Task: estimate the HSE result for the Nb_Ti defect in O9 Pb3 Ti2 Zr1 [Cm] (site at 0.31 0 0.82, multiplicity 2, Wyckoff letter a) (remark: further charges may be stable).
Answer: E(+/0) - E_VBM 3.05 eV and E_CBM - E(+/0) 0.33 eV

Task: estimate the r2SCAN+rVV10 with HSE06 band edges result for N on O's site in Sn3O4 [P21/c] (site 4e at 0.1 0.2 0.72) (remark: further charges may be stable).
Answer: emission bandwidth at 300 K for electron capture by a center of charge 0 0.47 eV

Q: What does r2SCAN with HSE06 band edges give for O on N's site in K2Sn(NH2)6 [R-3] (in equilibrium with the phases into which the crystal would decompose) (remark: further charges may be stable)?
A: The formation energy in the +1 charge state with the Fermi level at the valence band maximum is -1.65 eV and the formation energy in the -1 charge state with the Fermi level at the valence band maximum is 4.79 eV.

Q: What does r2SCAN+rVV10 with HSE06 band edges give for the V_Ag defect in Ag2 Si1 Te4 Zn1 [I-4] (lattice site 2a (0 0 0), growth environment most favourable for its incorporation)?
A: The formation energy in the 0 charge state with the Fermi level at the valence band maximum is 0.52 eV and the formation energy in the -1 charge state with the Fermi level at the valence band maximum is 0.57 eV.

Task: estimate the HSE result for a nearest-neighbor F_S–V_Mo pair in molybdenite (MoS2) [P63/mmc].
Answer: defect magnetic moment μ in the q = 0 state 1 μB and defect magnetic moment μ in the q = -2 state 1 μB

Task: estimate the HSE result for the (110) surface of CoAl2O4 [Fd-3m] (ending in half a plane of Al over O, from the bulk band edges).
Answer: electron affinity (EA) 1.59 eV

Q: What does HSE give for a nearest-neighbor V_Sn–H_i pair in romarchite (SnO)?
A: The defect magnetic moment μ in the q = -1 state is 0 μB.

Q: What does r²SCAN give for the (100) surface of LaRhSi3 [I4mm] (ending in LaRhSi3 over LaRhSi3)?
A: The γ_surf is 1.20 J/m2.

Task: estimate the r2SCAN with HSE06 band edges result for the C_O defect in O4 Sr1 W1 [P4/nbm].
Answer: number of singly occupied orbitals in the -2 charge state 0.00

Q: What does HSE give for the (001) surface of LiSi2B [P42/nmc] (ending in Li over Si, from the bulk band edges)?
A: The IP is 4.40 eV.

Task: estimate the r²SCAN result for a (111)-oriented surface of Cu1 Gd2 O4 [Cmce] (terminated by 2 O, with 2 Gd beneath, from the bulk band edges).
Answer: IP 4.95 eV

Task: estimate the r2SCAN+rVV10 result for a (-111)-oriented surface of ordered SnSe1.5S0.5 [P-1] (terminated by 2 Se, with 2 Sn beneath).
Answer: direction-averaged surface stress (tensile positive) 0.5 N/m

Q: What does r²SCAN give for a (0001)-oriented surface of Ba3 Ho4 O9 [R32] (Ho-terminated, with 3 O beneath, from the bulk band edges) (remark: 4f levels left out)?
A: The electron affinity (EA) is -1.62 eV.

Q: What does r²SCAN give for a (100)-oriented surface of Ag1 Cu4 Dy1 [F-43m] (terminated by half a plane of Ag, with 2 Cu beneath)?
A: The γ_surf is 1.52 J/m2.

Q: What does HSE give for Ca on Ga's site next to Li on Ga's site in wurtzite GaN [P63mc] (remark: the host may rearrange around Ca_Ga–Li_Ga(+1))?
A: The defect magnetic moment μ in the q = +1 state is 2 μB.

Q: What does r2SCAN+rVV10 with HSE06 band edges give for the Pb_Bi defect in Bi1 Sb3 Te6 [R-3m]?
A: The E(0/−) - E_VBM is 0.00 eV and the E_CBM - E(0/−) is 0.52 eV.

Task: estimate the r²SCAN result for a (10-11)-oriented surface of Ca3 N2 [R-3c] (Ca-terminated, with N, Ca and N beneath, from the bulk band edges).
Answer: IP 3.02 eV

Q: What does r2SCAN+rVV10 give for a (100)-oriented surface of Ba1 Bi1 Pd2 Sn1 [P21/m] (Sn-terminated, with Pd beneath)?
A: The surface relaxation Δz of the outer Sn atoms (relative to the slab center, outward positive) is -0.08 Å.

Task: estimate the HSE result for the C_P defect in Cd1 Ga1 P1 S1 [R3m].
Answer: E(0/−) - E_VBM 0.06 eV and E_CBM - E(0/−) 2.07 eV

Task: estimate the PBE0 result for a nearest-neighbor C_O–C_O pair in alpha-quartz SiO2.
Answer: E(0/−) - E_VBM 6.31 eV

Q: What does r2SCAN with HSE06 band edges give for the F_O defect in alpha-ZrW2O8 (site at 0.48 0.48 0.48, multiplicity 4, Wyckoff letter a)?
A: The number of singly occupied orbitals in the +1 charge state is 0.00 and the number of singly occupied orbitals in the 0 charge state is 1.

Q: What does r2SCAN with HSE06 band edges give for the Se_S defect in P2 S6 Zr1 [P42/m] (4j site at (0.18, 0.84, 0), most favorable growth conditions for the defect)?
A: The formation energy with the Fermi level at midgap is -0.02 eV.

Task: estimate the r2SCAN+U on a learned potential's paths result for Sc migration by the interstitial mechanism in Mn2Sc2O7 [Fd-3m] (charge: 3, path: the easiest).
Answer: E_m 1.50 eV

Task: estimate the r²SCAN result for the (103) surface of Sr3Cu2Sc2O5S2 [I4/mmm] (ending in Sr over CuO (out of CuScO2) and S, from the bulk band edges).
Answer: IP 2.88 eV

Q: What does r²SCAN give for a random alloy of Mg0.9Zn0.1SiAs2 [I-42d]?
A: The ΔH_f is -0.40 eV atom⁻¹.

Q: What does r²SCAN give for Ga and Ge on each other's sites in Co2 Ga2 Ge1 [P-3m1] (charge: 0)?
A: The defect formation energy E_form of a closely spaced antisite pair is 0.13 eV.

Q: What does r²SCAN give for a (11-21)-oriented surface of Ga2 La1 Rh3 [P6/mmm] (LaRh2Ga2-terminated, with Rh beneath and, on the other side, Rh-terminated, with LaRh2Ga2 beneath)?
A: The avg. surface energy γ_s is 1.58 J/m2 and the average isotropic surface stress (positive = tensile) is 1.5 N/m.

Q: What does r2SCAN+rVV10 with HSE06 band edges give for P on S's site in ZrS2 [R-3m] (site 6c at 0 0 0.38, in the growth that favours it most)?
A: The formation energy with the Fermi level at midgap is 1.82 eV.

Task: estimate the r2SCAN with HSE06 band edges result for the O_N defect in alpha-P3N5 [C2/c] (8f lattice site located at 0.13, 0.36, 0.19).
Answer: photoluminescence linewidth at 300 K for recombination of a valence-band hole with the defect in charge state -1 0.81 eV

Task: estimate the r2SCAN with HSE06 band edges result for the N_O defect in Bi6 Mg1 O16 S2 [C2] (Wyck. 4c, x/a = 0.12, y/b = 0.68, z/c = 0.17).
Answer: E(3+/2+) - E_VBM 0.39 eV and E_CBM - E(3+/2+) 3.92 eV

Q: What does r²SCAN give for a nearest-neighbor S_O–N_i pair in baddeleyite-type HfO2 (remark: S_O–N_i(-1) can rearrange into a lower defect; S_O–N_i can rearrange into a lower defect; N_i can rearrange into a lower defect; a level of S_O–N_i may be missing)?
A: The complex binding energy (positive means attraction) for S_O⁰ + N_i⁻ -> (S_O–N_i)⁻ is 0.05 eV.

Task: estimate the r²SCAN result for a (101)-oriented surface of B2 Fe2 Y1 [I4/mmm] (B-terminated, with Fe beneath).
Answer: sphere-integrated magnetisation of the outermost iron atoms 1.94 μB